First-principles data

formula	symmetry	system	functional	result
(100)-oriented Cl4Cs2F2Mn surface	I4/mmm	10.3 Å film	r²SCAN	specific surface energy 0.13 J/m^2
ordered Sc0.375In0.125Al0.5N	Cm	substitutional Ge impurity at the Al site (GeAl) (site 4 of 4), 1 in 8	r2SCAN+D3(BJ)	substitution energy 4.30 eV
(010)-oriented OS2Sm2 surface	P2_1/c	3.5 Å film	PBEsol	work function 5.04 eV
Ga3Al3B2P8	R3m	-	r²SCAN	lattice parameter a 3.711 angstrom; cell length c 73.41 angstrom